Simulation summary

- wurtzite AlN (P63mc), Al on N's site, charge +1, spin 3/2, about C3v symmetry, nucleus: Al with 4 Al at 2.37 to 2.39 Å, part of the defect and with the most spin: r2SCAN on HSE06 geometries (remark: the isotropic part lacks core polarization) ²⁷Al Fermi contact coupling A$_{iso}$ 94.1 MHz, ²⁷Al anisotropic hyperfine constant b (A∥ = a + 2b) -1.33 MHz
- α-Al$_{2}$O$_{3}$ (R$\bar{3}$c, #167), ($\mathrm{C_{Al}}$ + $\mathrm{V_{Al}}$) complex, charge +2, spin 2, about C1 symmetry, nucleus: Al with 6 O at 1.82 to 2.05 Å, 1.89 Å from the atom with the most spin: HSE06 (remark: the ground state is unsure; the isotropic part lacks core polarization) ²⁷Al Fermi contact coupling A$_{iso}$ -6.55 MHz, ²⁷Al anisotropic hyperfine constant b (A∥ = a + 2b) 0.27 MHz